Computed values

1. NiGe (space group P213): PBEsol+DMFT largest lasting moment of a d shell in the paramagnet 0.044 μB, largest instantaneous moment of a d shell 0.974 μB, mass enhancement of the quasiparticles 1.189
2. SrCdO2 (space group P3_121, no. 152): DFT-PBEsol lowest optical phonon at the zone centre (negative if imaginary) 23.50 cm⁻¹, mean electronic relative permittivity 4.423, long-wavelength refractive index (mean over directions) 2.103